Simulation summary

We ran hybrid DFT (HSE06) on the (001) facet of monoclinic Mg₂YGa₄ in C2/c (8.7 Å film) (remark: doubtful: it includes the strain energy of another functional's geometry) and found that its surface formation energy is 0.94 J m-2.